DFT results

Calculations on scheelite-type PbMoO4 with r2SCAN+D3 (remark: D3 may have made this false; of the electrons alone, at long wavelengths) yield a refractive index of 2.23 and a birefringence of 0.0925. Measurements on it find a refractive index of 2.4 (wulfenite, at 589 nm, single value listed) and a size of the birefringence of 0.121 (wulfenite, at 589 nm, uniaxial negative).
With HSE, we obtain for kyawthuite (BiSbO4) (remark: of the electrons alone, at long wavelengths) a refractive index of 2.15 and a birefringence of 0.115.